Simulation summary

We ran r2SCAN ΔSCF on an O atom (neighbours Ga at 1.82 Å (which has 4 O), Ga at 1.85 Å (4 O), Zn at 2.16 Å (3 O); 2.55 Å from the defect) at an O vacancy holding one H (charge -1; as H on metal; the missing O was bonded to 4 Zn; nearest metals Zn at 1.6 Å, Zn at 1.8 Å, Zn at 1.8 Å, Zn at 2.3 Å and Zn at 3.1 Å) in amorphous In-Ga-Zn-O (In:Ga:Zn = 1:3:6) (remark: not checked against measurements; a learned potential made the glass; metals trap two of the electrons, and in HSE06 such forms are almost never as stable as charge +1; without the cell's charged background, about 0.2 eV higher per unit of positive charge) and found that its core-level O 1s binding-energy shift (relative to its element's mean in the defect-free film) is 0.05 eV.
When an O atom (bonded to C and Si, and to Zr of the surface; accepting an H bond from O; one of 3 alike) of intact adsorbed Si(nPr)(OMe)3 on (-111)-oriented monoclinic ZrO2 after surface hydroxylation (4.5 × 10¹⁴ OH/cm² in bridging sites) (adsorption density 0.75 nm⁻²) is calculated with HSE06 ΔSCF on r2SCAN+rVV10 geometries (remark: not checked against measurements; a bond of the surface opens), the core-level O 1s binding-energy shift (relative to O bonded to C and Si in gaseous Si(nPr)(OMe)3) is -0.33 eV.
When Pt at the Ga position (PtGa) in beta-Ga2O3 (charge -1, on the Ga site with 6 O at 1.94 to 2.07 Å, atom: O with 2 Ga at 1.79 to 1.86 Å, 2.7 Å from the defect) is calculated with PBEsol ΔSCF on r2SCAN geometries (remark: such values missed their lab check), the core-level O 1s binding-energy shift (relative to the same site in the perfect crystal) is -1.64 eV and the core-level O 1s binding-energy shift (relative to the mean over O's sites in the perfect crystal) is -1.86 eV.
When an O atom (neighbours Ga at 1.84 Å (which has 4 O), Ga at 1.85 Å (5 O), Ga at 2.02 Å (4 O); 2.54 Å from the defect) at an O vacancy holding two H (charge 0; as two H on metals; the missing O was bonded to 2 Ga and 1 Zn; nearest metals Ga at 1.7 Å, Ga at 1.9 Å, Zn at 2.0 Å, Ga at 3.0 Å and Ga at 3.2 Å) in amorphous ternary oxide containing gallium and zinc in a mole ratio of 5 to 1 is calculated with HSE06 ΔSCF on r2SCAN geometries (remark: not checked against measurements; a learned potential made the glass), the core-level O 1s binding-energy shift (relative to its element's mean in the defect-free film) is -0.26 eV.
We ran r2SCAN ΔSCF on a random atom in amorphous In-Ga-Zn-O (In:Ga:Zn = 4:1:1) (pristine) (remark: not checked against measurements; a learned potential made the glass) and found that its core-level O 1s binding-energy shift (relative to its element's mean in the defect-free film, mean over the 3 sites where it's bonded to 2 In and 2 Zn) is 0.09 eV, its core-level O 1s binding-energy shift (relative to its element's mean in the defect-free film, mean over the 6 sites where it's bonded to 3 In) is -0.39 eV, its core-level O 1s binding-energy shift (relative to its element's mean in the defect-free film, mean over the 4 sites where it's bonded to 3 In and 1 Ga) is 0.37 eV, its core-level O 1s binding-energy shift (relative to its element's mean in the defect-free film, mean over the 12 sites where it's bonded to 3 In and 1 Zn) is -0.12 eV, its core-level O 1s binding-energy shift (relative to its element's mean in the defect-free film, mean over the 8 sites where it's bonded to 4 In) is -0.10 eV and its core-level O 1s binding-energy shift (relative to its element's mean in the defect-free film, mean over the 3 sites where it's bonded to 1 In, 1 Ga and 1 Zn) is 0.39 eV.
When an O atom (of a hydroxyl; neighbours Zn at 1.96 Å (which has 4 O), Zn at 2.00 Å (5 O), In at 2.29 Å (6 O); H at 1.020 Å; 1.02 Å from the defect) at interstitial H (charge +1; as a hydroxyl; nearest metals Zn at 2.4 Å, Zn at 2.4 Å, Zn at 2.5 Å, In at 2.7 Å and Zn at 2.8 Å) in amorphous In-Ga-Zn oxide (In:Ga:Zn = 1:1:2) is calculated with LAK ΔSCF on r2SCAN geometries (remark: a learned potential made the glass; includes a lasting rearrangement of the glass; without the cell's charged background, about 0.2 eV higher per unit of positive charge), the core-level O 1s binding-energy shift (relative to its element's mean in the defect-free film) is 0.88 eV.
When an O atom (neighbours Ga at 1.85 Å (which has 4 O), Ga at 1.86 Å (4 O), In at 2.23 Å (5 O); 2.84 Å from the defect) at an O vacancy holding one H (charge +1; as H on metal; the missing O was bonded to 1 In and 2 Ga; nearest metals Ga at 2.1 Å, In at 2.5 Å, Ga at 2.6 Å, Ga at 3.2 Å and Ga at 3.4 Å) in amorphous In-Ga-Zn-O (In:Ga:Zn = 1:4:1) is calculated with r2SCAN ΔSCF (remark: not checked against measurements; a learned potential made the glass; without the cell's charged background, about 0.2 eV higher per unit of positive charge), the core-level O 1s binding-energy shift (relative to its element's mean in the defect-free film) is 0.67 eV.
We ran r2SCAN ΔSCF on an O atom (neighbours In at 2.13 Å (which has 6 O), In at 2.17 Å (6 O), In at 2.17 Å (5 O); 2.62 Å from the defect) at an O vacancy holding two H (charge 0; as two H on metals; the missing O was bonded to 2 In and 2 Zn; nearest metals Zn at 2.1 Å, In at 2.3 Å, In at 2.5 Å, In at 3.0 Å and Zn at 3.3 Å) in amorphous In-Zn oxide (In:Zn = 2:1) (remark: not checked against measurements; a learned potential made the glass; includes a lasting rearrangement of the glass) and found that its core-level O 1s binding-energy shift (relative to its element's mean in the defect-free film) is -0.85 eV.
We ran r2SCAN ΔSCF on r2SCAN+rVV10 geometries on an O atom (bonded to 2 H, and to Hf of the surface; donating an H bond to F) of intact adsorbed H2O on F-terminated m-HfO2(-111) (18.3 F nm⁻²) (adsorption density 0.76 nm⁻²) (remark: not checked against measurements; the surface is metastable, as it has a lower form; a bond of the surface opens) and found that its core-level O 1s binding-energy shift (relative to O bonded to 2 H in gaseous H2O) is 0.98 eV, its initial-state part of the O 1s shift (relative to O bonded to 2 H in gaseous H2O) is 3.05 eV and its final-state (screening) part of the O 1s shift (relative to O bonded to 2 H in gaseous H2O) is -2.07 eV.
When the Ga-O pair (GaAs–OAs) in ZB GaAs (charge -1, atom: O with 3 Ga at 2.01 to 2.03 Å, part of the defect) is calculated with HSE06 ΔSCF on r2SCAN geometries (remark: such values missed their lab check; one k-point can split like atoms by about 0.3 eV), the core-level O 1s binding-energy shift (relative to O on As's site at charge +1) is -0.41 eV.
We ran r2SCAN ΔSCF on HSE06 geometries on an O atom (bonded to 2 Al at 1.78 to 1.81 Å and 1 In at 2.15 Å; 4.8 Å from the defect's centre; 1.2 Å into the amorphous Al2O3 from the interface) at an In dangling bond (backed by two P and one O) (charge +1; 0.9 Å into the InP from the interface) in a stack of Al2O3 on indium-terminated (001) InP (remark: atoms' shifts narrowly missed their lab check; one small model of the interface; includes a wider rearrangement of the stack) and found that its core-level O 1s binding-energy shift (relative to the mean line inside the amorphous Al2O3 without the defect) is 0.39 eV.
We ran r2SCAN ΔSCF on HSE06 geometries on an O atom (bonded to 1 H at 0.96 Å and 2 Hf at 2.12 to 2.16 Å; bonded to the added H; 0.2 Å into the monoclinic HfO2 from the interface) at an O vacancy with added 2 H (charge +4; 0.1 Å into the amorphous SiO2 from the interface) in a stack of m-HfO2(001) on a-SiO2 (remark: atoms' shifts narrowly missed their lab check; one small model of the interface; the passivant doesn't stay bonded at the defect) and found that its core-level O 1s binding-energy shift (relative to the same atom without the defect) is 3.98 eV.
When an O atom (bonded to 2 Zn at 1.87 to 1.96 Å and 1 In at 2.07 Å; 1.7 Å from the defect's centre; at the interface) at interstitial H (charge +1; 1.7 Å into the amorphous HfO2 from the interface) in a stack of amorphous HfO2 on amorphous InGaZnO4 is calculated with PBEsol ΔSCF on HSE06 geometries (remark: atoms' shifts narrowly missed their lab check; one small model of the interface), the core-level O 1s binding-energy shift (relative to the mean line inside the atom's own layer without the defect) is 0.32 eV, the initial-state part of the O 1s shift (relative to the mean line inside the atom's own layer without the defect) is 0.52 eV and the final-state (screening) part of the O 1s shift (relative to the mean line inside the atom's own layer without the defect) is -0.20 eV.
We ran r2SCAN ΔSCF on HSE06 geometries on an O atom (bonded to 3 Si at 1.76 to 1.78 Å; 4.3 Å from the defect's centre; 3.0 Å into the amorphous SiO2 from the interface) at an O vacancy (charge +2; 4.8 Å into the amorphous SiO2 from the interface) in a stack of amorphous Al2O3 on amorphous SiO2 (remark: atoms' shifts narrowly missed their lab check; one small model of the interface; atoms move off their sites; includes this model's interface dipole) and found that its core-level O 1s binding-energy shift (relative to the mean line inside the amorphous Al2O3 without the defect) is 3.40 eV.
We ran LAK ΔSCF on r2SCAN geometries on an O atom (of a hydroxyl; neighbours Zn at 2.00 Å (which has 3 O), In at 2.08 Å (6 O); H at 0.967 Å; 0.97 Å from the defect) at interstitial H (charge -1; as a hydroxyl; nearest metals Zn at 2.5 Å, In at 2.5 Å, Zn at 2.5 Å, In at 2.6 Å and Zn at 2.6 Å) in amorphous InGaZnO4 (cooled at 3 K/ps) (remark: a learned potential made the glass; it may ionize in a larger cell; metals trap two of the electrons, and in HSE06 such forms are almost never as stable as charge +1; includes a lasting rearrangement of the glass; without the cell's charged background, about 0.2 eV higher per unit of positive charge) and found that its core-level O 1s binding-energy shift (relative to its element's mean in the defect-free film) is 0.70 eV.
When an O atom (neighbours In at 2.08 Å (which has 5 O), Zn at 2.17 Å (4 O), In at 2.17 Å (5 O), In at 2.23 Å (6 O); 2.51 Å from the defect) at an O vacancy (charge 0; the missing O was bonded to 1 In, 1 Ga and 2 Zn; nearest metals Ga at 1.5 Å, Zn at 1.7 Å, Zn at 2.1 Å, In at 2.4 Å and Zn at 3.4 Å) in amorphous In-Ga-Zn oxide (In:Ga:Zn = 4:2:3) is calculated with LAK ΔSCF on r2SCAN geometries (remark: not checked against measurements; a learned potential made the glass), the core-level O 1s binding-energy shift (relative to its element's mean in the defect-free film) is 0.01 eV.
When an O atom (neighbours Ga at 1.83 Å (which has 4 O), Ga at 1.88 Å (4 O), Zn at 1.97 Å (5 O)) in amorphous ternary oxide containing gallium and zinc in a mole ratio of 1 to 1 (pristine structure from quench run 7) is calculated with r2SCAN ΔSCF (remark: not checked against measurements; a learned potential made the glass), the core-level O 1s binding-energy shift (relative to its element's mean in the defect-free film) is 0.30 eV.
We ran r2SCAN ΔSCF on an O atom (bonded to 1 Ti at 1.91 Å and 2 Zr at 2.01 to 2.13 Å; 2.5 Å from the defect's centre; 1.9 Å into the orthorhombic Hf0.5Zr0.5O2 from the electrode's outer plane that the polarization points away from) at interstitial O (1.5 Å into the orthorhombic Hf0.5Zr0.5O2 from the electrode's outer plane that the polarization points away from) in a stack of orthorhombic Hf0.5Zr0.5O2 capacitor with TiN(111) electrodes and an excess of 5.6 oxygen atoms per nm² (remark: atoms' shifts narrowly missed their lab check; one small model of the interface; the oxide has a head-to-head domain wall; includes a wider rearrangement of the stack; atoms move off their sites) and found that its core-level O 1s binding-energy shift (relative to the same atom without the defect) is -0.89 eV.
When an O atom (bonded to 1 C at 1.45 Å and 1 Si at 1.63 Å with an angle of 118°; 2.6 Å from the defect's centre; 1.0 Å into the amorphous SiO2 from the interface) at a Si dangling bond (backed by three C) (charge -1; 0.2 Å into the 4H-SiC from the interface) in a stack of SiO2/4H-SiC(1-100) is calculated with HSE06 ΔSCF (remark: atoms' shifts narrowly missed their lab check; one small model of the interface), the core-level O 1s binding-energy shift (relative to the mean line inside the amorphous SiO2 without the defect) is -1.65 eV.
We ran LAK ΔSCF on r2SCAN geometries on an O atom (neighbours In at 2.06 Å (which has 5 O), In at 2.08 Å (5 O), In at 2.36 Å (6 O), In at 2.51 Å (6 O)) in amorphous ternary oxide containing indium and zinc in a mole ratio of 1 to 1 (pristine structure from quench run 5) (remark: not checked against measurements; a learned potential made the glass) and found that its core-level O 1s binding-energy shift (relative to its element's mean in the defect-free film) is -0.16 eV.
We ran r2SCAN ΔSCF on an O atom (neighbours Zn at 1.87 Å (which has 4 O), Zn at 2.06 Å (4 O), In at 2.17 Å (6 O), Zn at 2.18 Å (4 O); 2.55 Å from the defect) at interstitial H (charge -1; as H on metal; nearest metals Zn at 1.6 Å, Zn at 1.7 Å, In at 2.8 Å, Zn at 2.8 Å and Zn at 3.3 Å) in amorphous ternary oxide containing indium and zinc in a mole ratio of 1 to 2 (remark: not checked against measurements; a learned potential made the glass; usually not the lowest form at this charge; without the cell's charged background, about 0.2 eV higher per unit of positive charge) and found that its core-level O 1s binding-energy shift (relative to its element's mean in the defect-free film) is -0.29 eV.
When an O atom (bonded to 1 Al at 1.88 Å, 1 Zn at 1.94 Å and 1 In at 2.11 Å; bonded to the added Al; 1.3 Å into the amorphous In3GaZn2O8 from the interface) at Al on In's site with added H (charge +1; 0.6 Å into the amorphous In3GaZn2O8 from the interface) in a stack of HfO2 on In3GaZn2O8 (both amorphous) is calculated with HSE06 ΔSCF (remark: atoms' shifts narrowly missed their lab check; one small model of the interface), the core-level O 1s binding-energy shift (relative to the same atom without the defect) is -0.22 eV.
We ran r2SCAN ΔSCF on an O atom (of a hydroxyl; neighbours In at 2.17 Å (which has 6 O), In at 2.20 Å (6 O), In at 2.27 Å (6 O); H at 0.974 Å; 0.97 Å from the defect) at an O vacancy holding two H (charge +2; as one H on metal and a hydroxyl; the missing O was bonded to 1 In and 2 Ga; nearest metals Ga at 2.0 Å, Ga at 2.1 Å, In at 2.4 Å, In at 3.0 Å and Ga at 3.7 Å) in amorphous ternary oxide containing indium and gallium in a mole ratio of 2 to 1 (remark: a learned potential made the glass; without the cell's charged background, about 0.2 eV higher per unit of positive charge) and found that its core-level O 1s binding-energy shift (relative to its element's mean in the defect-free film) is 2.26 eV.
When an O atom (bonded to 2 Si at 1.68 to 1.78 Å and 1 Hf at 2.50 Å; 1.8 Å from the defect's centre; 0.3 Å into the amorphous HfSiO4 from the interface) at a Si dangling bond (backed by two Si and one O) (charge -1; 0.3 Å into the Si from the interface) in a stack of (001)Si/HfSiO4 structure is calculated with PBEsol ΔSCF on HSE06 geometries (remark: atoms' shifts narrowly missed their lab check; one small model of the interface), the core-level O 1s binding-energy shift (relative to the same atom without the defect) is -0.50 eV, the initial-state part of the O 1s shift (relative to the same atom without the defect) is -0.25 eV and the final-state (screening) part of the O 1s shift (relative to the same atom without the defect) is -0.25 eV.
We ran PBEsol ΔSCF on r2SCAN+rVV10 geometries on an O atom (in Cl3MoO; bonded to Mo, and to Ir of the surface) of reacted MoOCl4 (split into Cl3MoO (on Ir and O) and Cl (on Ir)) on Ir(111)-(2×2)-O (θ = 1/4, fcc sites) (adsorption density 0.98 nm⁻²) (remark: not checked against measurements; other products may be lower) and found that its core-level O 1s binding-energy shift (relative to O bonded to Mo in gaseous MoOCl4, after adding the adsorbate-free surface's work function) is -2.82 eV.
We ran r2SCAN ΔSCF on an O atom (neighbours Ga at 1.86 Å (which has 4 O), Zn at 2.15 Å (5 O), In at 2.19 Å (5 O), In at 2.23 Å (6 O); 3.33 Å from the defect) at an O vacancy (charge 0; the missing O was bonded to 2 In and 2 Ga; nearest metals Ga at 1.7 Å, In at 1.9 Å, Ga at 2.6 Å, In at 2.7 Å and Ga at 3.6 Å) in amorphous In-Ga-Zn-O (In:Ga:Zn = 2:3:1) (remark: not checked against measurements; a learned potential made the glass) and found that its core-level O 1s binding-energy shift (relative to its element's mean in the defect-free film) is -0.59 eV.
When an O atom (neighbours Ga at 1.86 Å (which has 4 O), Ga at 2.03 Å (4 O), Zn at 2.03 Å (5 O), Zn at 2.07 Å (5 O); 3.77 Å from the defect) at an O vacancy with one H 3.6 Å away (charge -1; as H on metal; the missing O was bonded to 2 Ga and 1 Zn; the metals nearest to the vacant site are Ga at 1.5 Å, Ga at 1.6 Å, Zn at 2.1 Å, Ga at 3.2 Å and Ga at 3.2 Å) in amorphous ternary oxide containing gallium and zinc in a mole ratio of 2 to 1 is calculated with HSE06 ΔSCF on r2SCAN geometries (remark: not checked against measurements; a learned potential made the glass; metals trap two of the electrons; includes a lasting rearrangement of the glass; without the cell's charged background, about 0.2 eV higher per unit of positive charge), the core-level O 1s binding-energy shift (relative to its element's mean in the defect-free film) is -0.39 eV.
When a surface O atom (bonded to 4 La; 3.4 Å below the adsorbate-free surface's top heavy atom) beside reacted ClF3 (split into ClF2 (on La) and F (on La)) on hydroxylated (0001) surface of hexagonal La2O3 with 10.0 OH groups per nm² (adsorption density 0.83 nm⁻²) is calculated with r2SCAN ΔSCF on r2SCAN+rVV10 geometries (remark: its lab check passed, but had no case like this; one of several forms of this termination; the surface is metastable, as it has a lower form; the substrate's O line converged slowly; other products may be lower; a little less sure, as it converged slowly), the core-level O 1s binding-energy shift (relative to the substrate's own line) is -0.28 eV and the final-state (screening) part of the O 1s shift (relative to the substrate's own line) is -0.15 eV.
We ran r2SCAN ΔSCF on HSE06 geometries on an O atom (bonded to 3 Zn at 1.90 to 2.04 Å and 1 Sn at 2.09 Å; bonded to the added Sn; 6.2 Å into the amorphous InGaZn4O7 from the other interface) at Sn on Zn's site with added H (charge +3; 6.2 Å into the amorphous InGaZn4O7 from the interface) in a stack of Al2O3 on InGaZn4O7 (both amorphous) (remark: atoms' shifts narrowly missed their lab check; one small model of the interface; includes a wider rearrangement of the stack) and found that its core-level O 1s binding-energy shift (relative to the same atom without the defect) is 0.97 eV.
We ran HSE06 ΔSCF on r2SCAN geometries on an O atom (neighbours Ga at 1.82 Å (which has 4 O), Ga at 1.85 Å (4 O), In at 2.30 Å (4 O); 3.62 Å from the defect) at an O vacancy (charge 0; the missing O was bonded to 1 In and 3 Ga; nearest metals Ga at 1.4 Å, In at 2.0 Å, Ga at 2.3 Å, Ga at 2.6 Å and Ga at 3.5 Å) in amorphous In-Ga-Zn-O (In:Ga:Zn = 1:2:1) (remark: not checked against measurements; a learned potential made the glass) and found that its core-level O 1s binding-energy shift (relative to its element's mean in the defect-free film) is -0.16 eV.
When an O atom (bonded to C, and to Cu of the surface; accepting an H bond from O) of intact adsorbed acetylacetone (enol) on bare (100)-oriented copper surface (adsorption density 0.99 nm⁻²) is calculated with RPBE ΔSCF on r2SCAN+rVV10 geometries (remark: not checked against measurements), the core-level O 1s binding-energy shift (relative to O bonded to C in gaseous Hacac, after adding the adsorbate-free surface's work function) is -2.01 eV.
When an O atom (bonded to 2 Zr at 2.17 to 2.28 Å, 1 Hf at 2.21 Å and 1 La at 2.54 Å; bonded to the added La; 4.0 Å into the orthorhombic Hf0.5Zr0.5O2 from the electrode's outer plane that the polarization points towards) at La on Hf's site (2.4 Å into the orthorhombic Hf0.5Zr0.5O2 from the electrode's outer plane that the polarization points towards) in a stack of W(001)/Hf0.5Zr0.5O2/W(001) heterostructure with Hf0.5Zr0.5O2 in the orthorhombic phase is calculated with r2SCAN ΔSCF (remark: atoms' shifts narrowly missed their lab check; one small model of the interface), the core-level O 1s binding-energy shift (relative to the same atom without the defect) is -0.23 eV.